Calculated properties

trigonal Rh₂NiZn₃ in P3̄m1, (101̄0)-oriented surface, 10.8 Å thick / HSE12s / theoretical band gap 0.00 eV
trigonal Pd₂₅Ge₉ in P3̄, Pt_Pd (next to 3 Ge and 9 Pd), substituted fraction x = 1/25 / vdW-DF-cx / electronic density of states near the Fermi level (within about 0.4 eV) 0.442 states/eV per atom